| formula | space group | case | method | electron band mass [mₑ] |
|---|---|---|---|---|
| ordered CuIn<sub>0.5</sub>Al<sub>0.5</sub>O<sub>2</sub> | #12 | - | DFT (PBEsol) | 0.52 |
| Cd<sub>2</sub>MgS<sub>3</sub> | #156 | biaxial ε<sub>∥</sub> = +3.6%, (0001) plane | WC | 0.15 |